Simulation summary

rhombohedral ZnBeSe$_2$ (R3m), temperature: 300 by r2SCAN+rVV10 → r2SCAN-BTE phonon thermal conductivity at 300 K, maximised over all directions 25.25 W/(m K), isotopically pure average lattice thermal conductivity at 300 K (r2SCAN, BTE) 25.91 W/(m K), 4-phonon to total scattering rate ratio for heat-carrying modes (phonon BTE, r2SCAN, 300 K) 10.0 %, Λ at κ$_{cum}$/κ$_L$ = 0.5 (r2SCAN phonon BTE, 300 K) 107.5 nm, κ$_{ph}$,a (300 K, r2SCAN BTE) 25.25 W/(m K), b-axis lattice thermal conductivity at 300 K from the Boltzmann transport equation with r2SCAN 25.25 W/(m K)
wurtsalt ZnZrN$_2$ by a fit to the RPA's screening (on r2SCAN's bands) → screening parameter 1.44 Å⁻¹
cubic LiTi$_6$N$_8$ (Fm$\bar{3}$m) by r2SCAN, for the best-conducting or the mean polarisation → lowest plasmon energy (best-conducting or mean polarization) 1.28 eV
tetragonal BaMn$_2$Te$_6$ (I4/mmm) by r2SCAN+rVV10 → minimum principal-axis plasma energy ħω_p,min 0.05 eV, E$_p$,mid/E$_p$,max of the three principal plasma energies 1, flat-surface solar absorptance 42 %, visible light transmission (VLT) at 10 nm film thickness 82 %, plasmonic quality factor −ε$_1$/ε$_2$ at 633 nm 1.74, reflectivity at 633 nm 65 %
KSmO2 (P63/mmc) by PBEsol, harmonic → minimum PBEsol ω$_{opt}$ at Γ (< 0 if imaginary) 40 1/cm, PBEsol maximum zone-center phonon frequency without the nonanalytic term 465 1/cm, lowest phonon frequency at cell-doubling q-points (PBEsol, negative if imaginary) 27 1/cm, most negative imaginary-mode wavenumber calculated with the PBEsol functional (0 if none) 0 1/cm, maximum lattice vibrational frequency at the PBEsol level 499 1/cm, centroid of the PBEsol phonon density of states 240 1/cm
tetragonal RuSi$_2$ (P4/mmm), spin-orbit: if heavy by DFT (r2SCAN) → phonon-limited resistivity at 300 K along the most conductive direction (r2SCAN, with any spin-orbit correction) 23.65 micro-ohm cm, resistivity anisotropy ρ$_{max}$/ρ$_{min}$ (r2SCAN, with any spin-orbit correction) 1.16, Ziman resistivity ρ$_e$-ph at T = 77 K (r²SCAN plus SOC correction, if any) 3.32 micro-ohm cm, d ln ρ$_e$-ph/dT at T = 300 K (r2SCAN, SOC-corrected where applicable) 0.387 % per K, r2SCAN Drude scattering time τ of electrons at 300 K, including any SOC correction 13.0 fs, r2SCAN plasma energy including any spin-orbit correction 3.79 eV
tetragonal CaCu$_2$Si$_2$ (I4/mmm) by DFT (r2SCAN) → G 61 GPa, E 153 GPa
orthorhombic RhIr$_2$Sn$_3$ (Pmc2$_1$), spin-orbit: if heavy by the Boltzmann equation for a metal (r2SCAN, scaled by Ziman's formula, with PBEsol's spin-orbit correction) → Ziman resistivity ρ$_e$-ph at T = 77 K (r²SCAN plus SOC correction, if any) 1.28 micro-ohm cm